crystal, case, method, remark, titanium 2p3/2 core-electron binding energy shift (ΔCEBE) from the same level in the substrate [eV], core-hole screening contribution to the Ti 2p3/2 BE shift relative to the substrate signal [eV]
"hydroxylated anatase TiO2(001), with 4.7 terminal OH per nm²", "surface Ti atom (bonded to 5 O, and to O of the adsorbate; 1.5 Å below the adsorbate-free surface's top heavy atom) beside the adsorbed product of the step O-TiBr3* + H2O → O-TiBr2(OH)* + HBr (earlier: TiBr4 binds at O-H and loses Br as HBr), coverage 0.78 per nm²", r2SCAN ΔSCF on r2SCAN+rVV10 geometries, "its lab check passed, but had no case like this; the real surface's full reconstruction is left out; the product may have lower forms; less sure, as electrons probably drifted into a level that the hole pulls down; less sure for a transition metal in a compound", 0.07, 0.09